Computed values

Ni3RhAl4 (No. 229)
functional: DFT-PBE
lowest optical phonon frequency at Γ (imaginary shown as negative): 110.1 cm^-1

ZrSnS4, sheet, +2.4% uniaxial strain in its plane, at right angles to a shortest lattice vector
functional: rev-vdW-DF2
electron affinity: 6.60 eV

ZrSiS (No. 129), at p = 6 GPa
functional: DFT-PBEsol
lowest optical phonon frequency at Γ (imaginary shown as negative): 138.1 cm^-1

Hf2VC3 (No. 139)
functional: DFT-r2SCAN
remark: doubtful: it includes the strain energy of another functional's geometry
formation energy from the elements: -0.84 eV atom⁻¹

InP, atomically thin sheet
functional: DFT-PBEsol
unit-cell edge length a: 4.328 Å
average nearest-neighbor distance: 2.660 Å
thickness between the outermost atoms: 3.094 Å

Sr3LaTa3O12 (No. 160)
functional: DFT-PBEsol
formation energy from the elements: -3.17 eV atom⁻¹

rock-salt LaSb (No. 225)
functional: DFT-PBE
average DOS within approximately ±0.2 eV of the Fermi level: 0.132 states/eV per atom

V2GeO4F2 (No. 62), (100) in-plane biaxial strain of +1%
functional: DFT-HSE06
largest local spin magnetic moment μ_spin: 1.521 Bohr magnetons

Zn5S3SeTe (No. 160), (0001) in-plane biaxial strain of -3.6%
functional: DFT-PBE
E_strain: 24.79 meV atom⁻¹
average in-plane stress (tensile positive): -4.951 GPa

WMo (No. 65)
functional: WC
average DOS within approximately ±0.2 eV of the Fermi level: 0.520 states/eV per atom
Fermi-surface average of v_F: 8.237 10⁵ m/s

Na2KBiF6 (No. 225)
functional: DFT-r2SCAN
remark: doubtful: it includes the strain energy of another functional's geometry
formation energy from the elements: -2.52 eV atom⁻¹

SnGeO4 (No. 65)
functional: mBJ
calculated direct band gap: 2.917 eV